r2SCAN+rVV10 + harmonic transition-state theory on rescaled r2SCAN geometries and vibrations gives diffusion of interstitial sulfur in ditantalum nitride (Ta2N) (No. 162) (S replacing N at rest, the N atom expelled, fastest in-plane direction of (001), 1 bar H2S + 1 bar H2, ideal dilute solution, no compound phase) (remark: not checked against measurements; the lowest interstitial has a host atom off its site, which may take a high barrier to reach; in the undisturbed crystal it would dissolve less, bind to vacancies more strongly and perhaps move faster; one saddle of the network is mostly a move of host atoms, with an assumed prefactor; reaching this path from the most stable site may cost more) a log₁₀ of the permeability Φ (atoms m⁻¹ s⁻¹) at 100 °C of -41.3, a log₁₀ of the permeability Φ (atoms m⁻¹ s⁻¹) at 400 °C of -14.2 and a log₁₀ of the permeability Φ (atoms m⁻¹ s⁻¹) at 800 °C of -1.6.
r²SCAN gives an In atom (bonded to 7 O; 2.75 Å from the defect) at interstitial H (charge -1; as a hydroxyl; nearest metals Ga at 2.3 Å, In at 2.4 Å, In at 2.5 Å, In at 2.7 Å and In at 2.8 Å) in indium gallium oxide (amorphous, 2 In per 1 Ga) (remark: not checked against measurements; a learned potential made the glass; it may ionize in a larger cell; metals trap two of the electrons, and in HSE06 such forms are almost never as stable as charge +1; without the cell's charged background, about 0.2 eV higher per unit of positive charge; with the core hole its sign may differ) an In 1s binding energy shift in the initial-state approximation, relative to the In mean in the pristine film of 0.55 eV and an initial-state In 1s core-level binding energy shift relative to the same atom in the defect-free structure of 0.33 eV.
HSE06 ΔSCF on r2SCAN+rVV10 geometries gives an S atom (in F3S; bonded to 3 F, and to Ge of the surface) of reacted SF6 (split into F3S (on Ge), F (on Ge) and 2 × F (on Si)) on bare Si0.5Ge0.5(100), with buckled dimers (p(2×2)) (coverage 0.82 per nm²) (remark: not checked against measurements; one random arrangement of the alloy; other products may be lower; less sure, as electrons probably drifted into a level that the hole pulls down) a XPS chemical shift of S 2p3/2 vs. S bonded to 6 F in SF6(g) of -9.01 eV.
RPBE//rev-vdW-DF2 predicts that conversion of one W(CO)6(g) with 6 NH3(g) to W(s), releasing 6 HCN(g) and 6 H2O(g) (remark: this method missed its lab check, putting depositions too far uphill) has a ZPE-uncorrected reaction energy (electronic energies only) of 7.30 eV, a free energy change of the reaction at 200 °C, 1 bar of each gas of 3.26 eV, a free energy change of the reaction at 300 °C, 1 bar of each gas of 2.52 eV and a free energy change of the reaction at 400 °C, 1 bar of each gas of 1.78 eV.
PBE0-D3(BJ) on r2SCAN+rVV10 geometries gives one He atom in amorphous WO3 (at one cell's lowest site, centred 3.6 Å from the nearest atom of the undisturbed glass, closest contact He to O 3.58 Å) (remark: not checked against measurements; a learned potential made the glass; bonds of the glass change; its cells are open ones, with large voids; counted from a lower form of the glass) an E_sol (vs. free gas, < 0 if bound) of -0.02 eV.
r2SCAN+rVV10 gives the reaction O-ZnCl* + H2O → O-Zn(OH)* + HCl (co-reactant's ligand exchange; following O-H* + ZnCl2 → O-ZnCl* + HCl; the grafted Zn is bonded to one O and two OH of the surface) on hydroxylated (010) surface of β-Ga2O3 with terminal and bridging OH densities of 5.8 and 5.8 nm⁻², respectively (lateral cell area of 1.37 nm²) (remark: the reference surface relaxed to a lower form) a d_Zn-O (new bond, final state) of 1.92 Å.
r²SCAN gives polar orthorhombic (Pca21) Hf0.5Zr0.5O2 with Ta on 12.5% of the cation sites and N on 6.25% of the anion sites (stress-free, one quasi-random Hf14Zr14Ta4O60N4 cell) (remark: not checked against measurements) a tr(ε_∞)/3 of 5.21.
r2SCAN+rVV10 gives the etch step *CoCl + *Cl → CoCl2(g) (the Co is an adatom, and takes Cl from the terrace) on (0001) surface of cobalt carrying 4.8 Cl per nm² on the terrace (A = 0.84 nm² per surface cell) (remark: the open-shell product is less sure) a zero-point energy correction to the reaction energy, products separated of -0.02 eV.
rev-vdW-DF2 gives an ordered monolayer of the carboxylic acid C12H24O3 (R-COOH → RCOO* + H*, R = 11-hydroxyundecyl, H* on a surface anion) on adsorbate-free monoclinic ZrO2(-111) surface (surface density 4.51 molecules per nm², 2 in each cell) (remark: this kind of calculation missed its lab check; such tilts were far too large) an average chain tilt angle with respect to the surface normal of 42.5 degrees.
r2SCAN+rVV10 predicts that polar orthorhombic (Pca21) Hf0.5Zr0.5O2 with Ho on 12.5% of the cation sites and compensating vacancies on 3.12% of the O sites (fully relaxed, single Hf14Zr14Ho4O62 SQS) has an ε_r^S (static, mean) of 24.1, an ε_11^S (static, a = long axis) of 20.4, a clamped static relative permittivity along b of 24.0 and a static dielectric constant along the polar c axis at fixed strain of 27.9.
r²SCAN predicts that an O atom (bonded to 3 In and 1 Zn; 1.71 Å from the defect) at an O vacancy holding two H (charge +2; as one H on metal and a hydroxyl; the missing O was bonded to 4 In; nearest metals In at 1.9 Å, In at 2.4 Å, In at 2.5 Å, In at 2.9 Å and Zn at 3.5 Å) in indium zinc oxide (amorphous, 2 In per 1 Zn) (remark: such values missed their lab check; a learned potential made the glass; the sign means little, as η is near 1) has an oxygen-17 quadrupolar coupling C_Q of -1.48 MHz and an EFG asymmetry parameter η of 0.92.
HSE06 (relaxed in HSE06) gives V_O defect in amorphous In-Ga oxide, In/Ga = 1/2 (averaged over sites) (remark: a learned potential made the glass; not checked against measurements; the RPA puts such levels lower in energy; some of its traps are shallow in r2SCAN, and may ionise in a larger cell) a (2+/0) transition level below the conduction band of 0.02 eV and an energy separation E_C − E_T for the +2/0 transition, each charge state having made any downhill hop of -0.12 eV.
PBEsol ΔSCF on r2SCAN+rVV10 geometries gives a Hf atom (bonded to 4 Br, and to 3 N of the surface) of intact adsorbed HfBr4 on NH-terminated TiN(111) (1 ML of NH on the sites of the next N layer) (1.08 nm⁻² coverage) (remark: its lab check passed, but had no case like this; an idealized termination; its calibration, in a metal, may not carry over; less sure for a transition metal in a compound) a Hf 4f7/2 binding energy (referenced to the Fermi level, calibrated to one measured line) of 16.27 eV.
HSE gives a defect pair of phosphorus-site oxygen and indium-site silicon in zinc blende indium phosphide (No. 216) (charge +1, spin 1/2, about Cs symmetry, nucleus: In with 1 O at 2.27 Å and 3 P at 2.55 to 2.65 Å, 4.02 Å from the atom with the most spin) (remark: this charge is never the stable one) an integrated spin magnetization in the atom's Voronoi volume of 0.047 electrons, an atomic s spin population ρ_s (PAW sphere) of 0.006 electrons, a site-projected net spin of p character (PAW sphere) of 0.019 electrons and a d-projected spin magnetization within the atom's PAW sphere of 0.001 electrons.
r2SCAN+rVV10 gives a C atom (bonded to 3 H and N; one of 2 alike) of intact adsorbed SiH3(NMe2) on clean MgO(100) slab (0.71 nm⁻² coverage) a d_min(C–H) of 1.09 Å, a longest C–H bond length of 1.10 Å, a d(C–N) of 1.46 Å and a Δz above the uppermost heavy atom of the adsorbate-free surface of 3.0 Å.
r²SCAN predicts that a defect pair of lanthanum-site hafnium and a lanthanum-site vacancy in hexagonal lanthanum oxide (O site (4 × La, 2.37–2.45 Å), q = -2) (remark: such values missed their lab check) has an O 1s initial-state CLS (binding-energy scale, perfect-crystal reference) of one atom at a distance of 1.2 Å from the defect centre of -0.30 eV, an O 1s initial-state CLS (binding-energy scale, perfect-crystal reference) of one atom at a distance of 2.2 Å from the defect centre of 0.00 eV, an O 1s initial-state CLS (binding-energy scale, perfect-crystal reference) of one atom at a distance of 2.3 Å from the defect centre of -0.46 eV, an O 1s initial-state CLS (binding-energy scale, perfect-crystal reference) of one atom at a distance of 2.9 Å from the defect centre of -0.04 eV, an O 1s initial-state CLS (binding-energy scale, perfect-crystal reference) of one atom at a distance of 3.1 Å from the defect centre of -0.12 eV and an initial-state O 1s core-level binding-energy shift relative to the perfect crystal (single atom 3.5 Å from the defect center, lower value of the 2 inequivalent sites at that distance) of -0.50 eV.